Computed values

[DFT-r2SCAN] CsRb2OsO4 (space group #119): ΔE_hull = 6 meV/atom, energy of cohesion = 4.20 eV per atom, density = 5.46 g cm⁻³, formation energy with SOC = -1.496 eV per atom